Computed values

adsorbed AlH2(N(CH3)3) on Cu(111) by rev-vdW-DF2 (remark: some starts fell apart, so it may be short-lived) => d_min(Al–Cu), adsorbate Al to surface Cu 2.47 Å, d_min(H–Cu), adsorbate H to surface Cu 1.67 Å, intramolecular Al–N bond length of the adsorbed species 2.09 Å, largest C-N bond length inside the adsorbate 1.49 Å, largest Al-H bond length inside the adsorbate 1.76 Å